PET-OMAD-S (machine-learned potential) predicts that PbSn2Si (space group No. 156) has a bulk modulus of 42 GPa.